Calculated properties

According to DFT-PBEsol, Si6MoWCo4 in I4/mmm has a formation energy per atom of -0.35 eV/atom.

At the DFT-HSE06 level, SnPbS4 in P21/c (remark: doubtful: the cell and its end members may not have kept one structure) shows an enthalpy of mixing ΔH_mix from the Pa3̄ end members PbS₂ and SnS₂ of -0.085 meV per atom.

At the mBJ level, PbSnCa₆NF in F4̄3m, #216 shows a calculated Eg of 0.43 eV.

At the DFT-PBEsol level, VZn₂AcN₄ in I4̄2m, #121 shows a Debye temperature derived from elastic moduli of 374.5 K.

According to rev-vdW-DF2, SnHfS₂Se₂ in Pm, #6 has a G_VRH of 16.76 GPa, a Hill Young's modulus EH of 42.90 GPa and a Poisson's ratio (Hill) of 0.280.

At the mBEEF level, Sc3Rh2 in P-3m1 shows a volume of 19.6 Å³ per atom.

According to DFT-r2SCAN, Sc₃C in R3̄c, #167 has a mean density of states in a window of roughly ±0.2 eV centred on EF of 1.314 states/eV per atom.

At the r²SCAN+rVV10 level, AgLaMgY in F4̄3m, #216 shows a mean density of states in a window of roughly ±0.2 eV centred on EF of 1.077 states/eV per atom and an average vF of 2.843 10⁵ m/s.

At the DFT-HSE06 level, AlNiMnW in F4̄3m, #216 ([001], [110] shear strain component = +3%) shows a calculated Eg of 0.00 eV.

According to HSE12s, Pt₂CuRu₃Zr₃Sc₃ in Imm2, #44 has a volume of 17.2 Å³ per atom.

At the DFT-PBEsol level, VCu₂LiSe₄ in P4̄2m, #111 shows a formation energy per atom of -0.62 eV/atom.

At the MACE-MPA-0 (machine-learned potential) level, ScY₃O₆ in R3̄, #148 (uniaxial strain ∥ [112̄0]: +2%, transverse dimensions constant) shows an energy relative to the unstrained structure of 4.222 meV per atom and a uniaxial stress (tension positive) of 4.614 GPa.

At the PET-OMat-S (machine-learned potential) level, NiIr₄ in R3̄m, #166 (-3% equibiaxial strain in (0001), other strain components zero) shows an energy relative to the unstrained structure of 66.56 meV per atom and a mean in-plane stress σ∥ (positive = tensile) of -28.05 GPa.

At the DFT-PBEsol level, AlKGeO₄ in I4̄, #82 shows a CBM effective mass of 0.48 m₀.

At the DFT-r2SCAN level, ZnIrMo in P4mm, #99 shows a mean density of states in a window of roughly ±0.2 eV centred on EF of 0.380 states/eV per atom, a polarization-averaged intraband plasma energy of 5.170 eV, an in-plane Drude plasma frequency of 5.879 eV, a c-axis Drude plasma frequency of 3.327 eV, a bulk resistivity × MFP, directional mean of 12.49 10⁻¹⁶ Ω m² and a bulk resistivity × MFP, basal plane of 9.517 10⁻¹⁶ Ω m².

According to DFT-r2SCAN, Al₂RuCa in P4/mmm, #123 (at the lattice parameters of CaRuGa₂) has a bulk resistivity × MFP, basal plane of 15.88 10⁻¹⁶ Ω m² and a ρλ along the c-axis of 21.24 10⁻¹⁶ Ω m².

According to HISS+SOC, ordered Hg₀.₂Cd₀.₈S₀.₄Se₀.₆ in R3m, #160 has a calculated minimum direct energy gap of 1.397 eV.

According to optB88-vdW, ordered Rb₀.₅Na₀.₅AgTe in P3̄m1, #164 has a volume of 29.5 Å³ per atom.

At the DFT-HSE06 level, ordered Cd₀.₅Hg₀.₅S in I4̄2d, #122 shows a calculated minimum direct energy gap of 1.233 eV.

At the rSCAN level, NbV2Mo in F-43m shows a volume of 15.0 Å³ per atom.

According to DFT-r2SCAN, Zn₃SnSSe₃ in P3m1, #156 has a CBM effective mass of 0.75 m₀.

According to DD-RSH-CAM, Zn₂CdBeTe₄ in Cm, #8 has a calculated minimum direct energy gap of 2.554 eV.

At the GFN1-xTB (tight binding) level, ordered Sn₀.₂Si₀.₈C in I4̄m2, #119 (remark: without LO-TO splitting) shows a top zone-centre optical mode of 791 cm-1.

At the DFT-r2SCAN level, Ta2ZnAl in Amm2 (+3% biaxial strain in the (001) plane, other dimensions held) shows a lowest optical phonon frequency at Γ (imaginary shown as negative) of 64.35 cm-1.